{"formula": "a-InGaZnO4 model prepared by cooling at 270 K/ps", "case": "In atom (bonded to 6 O; 2.73 Å from the defect) at interstitial H (charge -1; as H on metal; nearest metals Ga at 1.7 Å, In at 2.0 Å, In at 2.7 Å, Ga at 3.1 Å and Ga at 3.1 Å)", "xc": "DFT (r2SCAN)", "remark": "not checked against measurements; a learned potential made the glass; usually not the lowest form at this charge; without the cell's charged background, about 0.2 eV higher per unit of positive charge; with the core hole its sign may differ", "initial-state In 1s binding-energy shift (relative to its element's mean in the defect-free film) [eV]": -0.40, "initial-state In 1s binding-energy shift (relative to the same atom without the defect) [eV]": 0.06}
{"formula": "α-cristobalite SiO2(101) with 4.9 single silanols per nm²", "case": "etch step (*O)2Si(OH)2 + H2O(g) + H2O(g) → (*O)Si(OH)3 + *OH + H2O(g) (H2O breaking the Si-O back bond, with a second H2O as the proton's relay; once the site has reacted with 1 H2O), 1.63 nm² cell", "xc": "ωB97M-V//r2SCAN+rVV10 with a CCSD(T) cluster correction", "remark": "r2SCAN+rVV10 missed its lab check on barriers; a higher saddle may lie on the way", "activation barrier (from the adsorbed state) [eV]": 1.41, "transition-state energy (relative to the separated reactants) [eV]": 0.15, "reverse barrier (from the adsorbed products) [eV]": 0.83}